compound, system, method, ⟨r(Ir–N_ring)⟩ [angstrom], Ir–O(H) bond length (avg.) [angstrom], Ir–water bond distance (avg.) [angstrom], count of donated hydrogen bonds to outer-sphere water, number of H-bonds accepted by the solute from the outer waters
aqueous species Ir(C3H4N2)(OH)(H2O)4²⁺, "octahedral, singlet, ligand bound by 1 ring N, protonated at ring N; ligand, in any protonation state: imidazole", B3LYP-D4/C-PCM with 12 explicit outer waters, 2.009, 2.042, 2.091, 9, 4